{"formula": "Hf4Al3", "sg": "P6/mmm", "case": "+3% biaxial strain in the (0001) plane", "xc": "r2SCAN", "strain component in the direction normal to (0001) [%]": -1.532}
{"formula": "rhombohedral Nb₂CSe₂", "sg": "R-3m", "case": "+1% biaxial strain in the (0001) plane", "xc": "r2SCAN+D3(BJ)", "strain component in the direction normal to (0001) [%]": -0.710}